crystal & space group & case & theory & result \\
\hline
trigonal Hg5ZnSe2Te4 & P3m1, no. 156 & - & Stillinger-Weber (force field) & shear modulus (Hill average) 17.01 GPa; Young's modulus (Hill average) 45.60 GPa; elastic constant C11 72.45 GPa; elastic constant C12 36.52 GPa; elastic constant C13 33.87 GPa; elastic constant C33 75.68 GPa \\
orthorhombic Ni3Pd3Sn2 & Pmm2, no. 25 & (1,1) superlattice & MACE-MPA-0 (machine-learned potential) & shear modulus (Hill average) 44.83 GPa; Young's modulus (Hill average) 122.0 GPa; highest zone-centre vibration of the computed cell 208.7 cm⁻¹; Poisson's ratio (Hill average) 0.360; longitudinal speed of sound in a polycrystal 4.474 km/s; transverse speed of sound in a polycrystal 2.090 km/s \\
orthorhombic CoNi4Ir7 & Cmmm, no. 65 & - & MACE-MPA-0 (machine-learned potential) & shear modulus (Hill average) 138.4 GPa; Young's modulus (Hill average) 361.1 GPa; highest zone-centre vibration of the computed cell 212.6 cm⁻¹; Poisson's ratio (Hill average) 0.304; longitudinal speed of sound in a polycrystal 5.344 km/s; transverse speed of sound in a polycrystal 2.834 km/s \\
tetragonal AgGaSe2 & P-4m2, no. 115 & - & DFT-HSE06 & shear modulus (Hill average) 19.89 GPa; Young's modulus (Hill average) 53.28 GPa; elastic constant C11 91.28 GPa; elastic constant C12 25.55 GPa; elastic constant C13 45.72 GPa; elastic constant C33 81.72 GPa \\